Cr1 O1 Sn2 Ti5 (space group #8); SOGGA; electronic density of states near the Fermi level (within about 0.2 eV) 0.865 states/eV per atom
Mo2 S4 Te2 Zr1 (space group #164); LDA; electronic density of states near the Fermi level (within about 0.2 eV) 0.247 states/eV per atom
Ag1 Au3 Cr2 Pt2 (space group #69); LDA; electronic density of states near the Fermi level (within about 0.2 eV) 0.668 states/eV per atom; electron spin polarization in an energy window around EF 81.83 %; largest local magnetic moment (spin contribution) 3.503 μ_B
Al4N2AsSb (space group P-4m2); WC; electronic density of states near the Fermi level (within about 0.2 eV) 0.229 states/eV per atom
Mn3Co3Ni2 (space group Immm), +3% biaxial strain in the (100) plane; WC; electronic density of states near the Fermi level (within about 0.2 eV) 1.096 states/eV per atom; electron spin polarization in an energy window around EF 26.49 %; largest local magnetic moment (spin contribution) 2.797 μ_B
Co1 Mg2 Sc2 (space group #139), at p = 2 GPa; PBEsol+SOC; electronic density of states near the Fermi level (within about 0.2 eV) 0.562 states/eV per atom; largest single-atom μ_orb (magnitude) 0.032 μ_B
Ni1 Ti7 (space group #229); r2SCAN+rVV10; electronic density of states near the Fermi level (within about 0.2 eV) 1.895 states/eV per atom
UAs2 (space group P4/nmm); TASK; electronic density of states near the Fermi level (within about 0.2 eV) 1.090 states/eV per atom; electron spin polarization in an energy window around EF 78.80 %; largest local magnetic moment (spin contribution) 1.798 μ_B [observed: ordered moment = 1.6 μB (for U, 4.2 K)]
Pt2 Si3 (space group #194), (101̄0) biaxial strain, ε = +3%; AM05; electronic density of states near the Fermi level (within about 0.2 eV) 0.318 states/eV per atom
Ca2 Cu3 Zn1 (space group #166); r2SCAN; electronic density of states near the Fermi level (within about 0.2 eV) 0.471 states/eV per atom
Hf3 In3 Ir1 Pd1 (space group #174), (112̄0) biaxial strain, ε = -2%; PBEsol; electronic density of states near the Fermi level (within about 0.2 eV) 0.434 states/eV per atom; mean in-plane stress σ∥ (positive = tensile) -4.392 GPa
Mg2 O1 Sc6 (space group #225); revTPSS; electronic density of states near the Fermi level (within about 0.2 eV) 1.051 states/eV per atom
LiFeS2 (space group I41/amd); WC; electronic density of states near the Fermi level (within about 0.2 eV) 0.830 states/eV per atom; electron spin polarization in an energy window around EF -66.05 %; largest local magnetic moment (spin contribution) 2.204 μ_B
Ge1 Hf2 Si2 W1 (space group #65); LDA; electronic density of states near the Fermi level (within about 0.2 eV) 0.550 states/eV per atom
Cd3 In4 (space group #166), at p = 1.5 GPa; r2SCAN; electronic density of states near the Fermi level (within about 0.2 eV) 0.398 states/eV per atom
Hf2 Mo1 Pt1 (space group #123); optB88-vdW; electronic density of states near the Fermi level (within about 0.2 eV) 0.693 states/eV per atom; mean magnitude of the group velocity on the Fermi surface 4.042 10⁵ m/s; G_VRH 65.64 GPa; isotropic Young's modulus in the Voigt–Reuss–Hill (VRH) scheme 175.0 GPa; elastic stiffness c11 272.5 GPa; elastic stiffness c12 141.8 GPa